Simulation summary

Compound & Space group & Case & Theory & Remark & Result \\
\hline
gaseous Zn(iBu) & - & name: isobutylzinc & binary-encounter-Bethe (BEB) theory on Hartree-Fock orbitals with an ωB97M-V threshold & not checked against measurements & electron-impact ionization rate coefficient (Maxwellian electrons, kT = 2 eV) 8.7e-16 m³/s; electron-impact ionization rate coefficient (Maxwellian electrons, kT = 3 eV) 4.6e-15 m³/s; electron-impact ionization rate coefficient (Maxwellian electrons, kT = 5 eV) 2.3e-14 m³/s; electron-impact ionization rate coefficient (Maxwellian electrons, kT = 10 eV) 1e-13 m³/s \\
AlAs & F-43m & O on As's site at the intrinsic stacking fault on (111), charge +1 & r2SCAN meta-GGA & not checked against measurements & segregation energy (on the site nearest the fault plane, negative if bound, from the side of the polar fault on which the guest's energy is lower) -0.012 eV; segregation energy (on the lowest site near the fault, negative if bound, from the side of the polar fault on which the guest's energy is lower) -0.041 eV \\